## trigonal BaTiAsPO8 (space group P3)
optB88-vdW results
remark: doubtful: it includes the strain energy of another functional's geometry
ΔH_mix relative to BaTiAs2O8 (P-3) and BaTiP2O8 (P-3): 4.768 meV/atom